Computed values

1. bare W(110), HfCl4 adsorbed on a full inhibitor layer of pyrrole (bound by pyrrole → C4H4N* + ½ H2; 4.7 per nm²), less one molecule per cell,, 1.48 nm² cell: r²SCAN+rVV10 (remark: not checked against measurements) adsorption energy for molecular (undissociated) adsorption, negative if favorable -1.55 eV
2. Mo native oxide, modeled as a-MoO₃ with 4.1 OH/nm², HfCl4 adsorbed on a full inhibitor layer of acetylacetone (enol) (bound by Hacac + OH* → C5H7O2* + H2O; 4.1 per nm²), less one molecule per cell,, 1.46 nm² supercell: HSE06-D3(BJ)//r²SCAN+rVV10 (remark: not checked against measurements; a better pose may have been missed; one patch of a glass that a learned potential made; the inhibitor has turned some surface atoms into loose molecules, and may etch; the reference layer relaxed to a lower form) adsorption energy for molecular (undissociated) adsorption, negative if favorable -0.98 eV